Computed values

According to HSE06, the (10$\bar{2}$) facet of monoclinic thallium dihydrogen phosphate (TlH$_2$PO$_4$) in P2$_1$/c, #14 (terminated by a half layer of Tl$_2$H over O, from the bulk band edges) has an IP of 6.64 eV.
At the r²SCAN level, the (001) facet of orthorhombic BaLaCuS$_3$ in Pnma, #62 (terminated by Ba over S, from the bulk band edges) shows an IP of 3.50 eV.
According to HSE06, the (110) facet of monoclinic SnO(SO$_4$) in C2/c, #15 (terminated by O over OS, from the bulk band edges) has an IP of 10.82 eV.
At the r2SCAN+rVV10 level, the (101) facet of monoclinic KSn(C$_2$O$_4$)F in P2$_1$/c, #14 (terminated by 2 O (out of 3 O) over SnC, C, O (out of 3 O) and OF) shows an azimuthally averaged tensile surface stress of 0.2 N/m.
According to r²SCAN, the (112) facet of orthorhombic magnesium chromate (MgCrO$_4$) in Cmcm, #63 (terminated by O over O) has an E − E$_{VBM}$ of occupied surface states of 0.53 eV and an azimuthally averaged tensile surface stress of 0.3 N/m.
According to DD-RSH-CAM, a copper-on-zinc antisite in monoclinic Sr$_9$Cu$_2$Zn$_4$O$_{14}$ in C2/m, #12 (atomic position 4i: 0.4, 0, 0.46) (remark: further charges may be stable) has a (0/-) charge transition level above the VBM of 4.13 eV and a (0/-) charge transition level below the CBM of 0.66 eV.
At the r²SCAN level, tetragonal Li$_2$DyZrF$_8$ in I$\bar{4}$, #82 shows a ΔE$_f$ of -3.81 eV atom⁻¹.
According to r2SCAN with HSE06 band edges, N on O's site in Ga3AlO6 in R-3 (site 18f at 0.0 0.3 0.38) (remark: further charges may be stable) has a photoluminescence linewidth at 300 K for recombination of a conduction-band electron with the defect in charge state 0 of 0.70 eV.